Calculated properties

crystal & method & remark & energy of Pd in the substitutional position above its ground-state configuration there [eV] & energy of the Pd–vacancy pair on the Ru lattice sites above the Pd ground-state configuration there [eV] \\
\hline
Pd diffusion along the (10-12)[1-210] symmetric tilt grain boundary in hcp Ru & PBEsol & the same calculation in r2SCAN missed its lab check & 0.00 & 1.37 \\